Task: estimate the GGA-PBEsol result for Cs2Zn2STe2 (space group C2/m).
Answer: calculated energy gap 1.43 eV

Task: estimate the HSE result for the (010) surface of Sr3Al2Ge2 (space group Immm) (4.8 Å film).
Answer: work function Φ 2.52 eV

Task: estimate the GGA-PBEsol result for the (010) Cd4SSe3 surface (space group #12) (t_film = 9.8 Å).
Answer: density of states within about 0.2 eV of the Fermi energy 0.256 states/eV per atom

Task: estimate the SevenNet-l3i5 (machine-learned potential) result for F_i^{0} in CsAgZrF6 (space group #149) (supercell size: 27 atoms, reference: pure elements).
Answer: E_form -1.52 eV

Q: What does r²SCAN give for Zr_Ta in TaW7 (space group #200) (1 in every 8 substituted)?
A: The substitution energy is 1.24 eV.

Q: What does GGA-PBEsol give for the (100) surface of Ti3AuAl2 (space group Cmmm) (5.8 Å film)?
A: The density of states within about 0.2 eV of the Fermi energy is 1.316 states/eV per atom.

Q: What does HSE give for the (010) Sc5BiTe4 surface (space group #71) (t_film = 11.7 Å)?
A: The work function Φ is 3.43 eV.

Q: What does r²SCAN+SOC give for the (010) surface of dicopper tin trisulfide (Cu2SnS3) (space group #43) (t_film = 11.4 Å)?
A: The calculated minimum direct band gap is 0.295 eV.

Q: What does r²SCAN give for Al_Sn in SnGeO4 (space group #65) (25% Al doping)?
A: The lattice constant a is 6.363 Å, the length of lattice vector b is 6.514 Å, the c-axis length is 2.992 Å, the avg. dopant–NN distance (6 neighbors) is 1.928 Å and the relative change in volume per atom is -3.119 %.

Task: estimate the GGA-PBEsol result for the (010) FePt3Ni4 surface (space group #71) (t_film = 5.6 Å) (remark: doubtful).
Answer: spin polarisation in the vicinity of the Fermi level -42.84 %

Task: estimate the HSEsol result for Ti_V (site 5 of 5) in V5O12 (space group #1) (20% Ti doping).
Answer: calculated largest energy gap near the Fermi level 3.274 eV, calculated HOMO-LUMO gap 3.274 eV, net magnetic moment of the simulation cell (spin only) 0.000 μB and maximum site-projected spin moment 0.000 μB

Q: What does r²SCAN+D3(BJ) give for WMo2SnS8 (space group #6)?
A: The avg. interlayer spacing is 6.111 Å.

Q: What does MACE-MPA-0 (machine-learned potential) give for Sc8Te11Se (space group C2)?
A: The compression modulus is 30 GPa.

Q: What does r²SCAN+SOC give for Ti_Rh (12-fold site) in Rh2Al5 (space group #194) (1 in every 8 substituted)?
A: The density of states within about 0.4 eV of the Fermi energy is 0.311 states/eV per atom.

Task: estimate the GGA-PBEsol result for Hg substituting for Al (site 5 of 5) in CoPtNi3Al5 (space group P4mm) (1 in 20).
Answer: substitution energy 1.89 eV

Q: What does HSE give for v_Co^{0} (next to 5 Ge and 8 Ni) in Co2Ni6SiGe3 (space group #6) (simulation box of 24 atoms)?
A: The density of states within about 0.4 eV of the Fermi energy is 0.318 states/eV per atom.